We ran PBEsol on HfO2:Y (6.25 cat%) in the monoclinic P21/c phase with compensating V_O on 1.56% of sites (epitaxially strained to the (001) plane of the polar phase at -3% biaxial strain, in its own lowest-energy orientation, single Hf30Y2O63 SQS) (remark: not checked against measurements) and found that its relative energy with respect to the ferroelectric Pca2_1 film is -36.8 meV per formula unit. When monoclinic P21/c Hf0.5Zr0.5O2 (epitaxially strained to the (011) plane of the polar phase at 0% biaxial strain, in its own lowest-energy orientation, single Hf16Zr16O64 SQS) is calculated with HSE06 on r2SCAN+rVV10 geometries (remark: not checked against measurements), the relative energy with respect to the ferroelectric Pca2_1 film is 31.5 meV per formula unit. We ran PBEsol on antipolar orthorhombic (Pbca) Hf0.5Zr0.5O2 with Mg on 6.25% of the cation sites and compensating vacancies on 3.12% of the O sites (clamped to the polar phase's (001) plane at 0% biaxial strain, in its own lowest orientation, one quasi-random Hf15Zr15Mg2O62 cell) (remark: not checked against measurements) and found that its relative energy with respect to the ferroelectric Pca2_1 film is -9.6 meV per formula unit. When antipolar Pbca-Hf0.5Zr0.5O2 with 12.5% of the host cations replaced by titanium (epitaxially strained to the (001) plane of the polar phase at +2% biaxial strain, in its own lowest-energy orientation, single Hf14Zr14Ti4O64 SQS) is calculated with r2SCAN+rVV10 (remark: not checked against measurements), the relative energy with respect to the ferroelectric Pca2_1 film is -4.9 meV per formula unit. We ran PBEsol on Al-doped antipolar orthorhombic Pbca ZrO2 with 12.5% Al on the cation sites and 3.12% charge-compensating O vacancies on the O sites (epitaxially strained to the (111) plane of the polar phase at +2% biaxial strain, in its own lowest-energy orientation, single Zr28Al4O62 SQS) (remark: not checked against measurements; the polar phase is strongly distorted; the antipolar phase is strongly distorted) and found that its relative energy with respect to the ferroelectric Pca2_1 film is 32.0 meV per formula unit. We ran HSE06 on r2SCAN+rVV10 geometries on ZrO2 in the centrosymmetric, antipolar orthorhombic Pbca structure (+2% biaxial strain relative to the polar phase's (011) plane, lowest-energy orientation for this phase) (remark: not checked against measurements) and found that its relative energy with respect to the ferroelectric Pca2_1 film is 9.5 meV per formula unit. When Sr-doped antipolar orthorhombic Pbca Hf0.5Zr0.5O2 with 6.25% Sr on the cation sites and 3.12% charge-compensating O vacancies on the O sites (epitaxially strained to the (001) plane of the polar phase at +2% biaxial strain, in its own lowest-energy orientation, single Hf15Zr15Sr2O62 SQS) is calculated with PBEsol (remark: not checked against measurements), the relative energy with respect to the ferroelectric Pca2_1 film is -33.8 meV per formula unit. We ran LDA on antipolar orthorhombic (Pbca) Hf0.5Zr0.5O2 with Ba on 6.25% of the cation sites and compensating vacancies on 3.12% of the O sites (clamped to the polar phase's (111) plane at 0% biaxial strain, in its own lowest orientation, one quasi-random Hf15Zr15Ba2O62 cell) (remark: not checked against measurements) and found that its relative energy with respect to the ferroelectric Pca2_1 film is -23.4 meV per formula unit.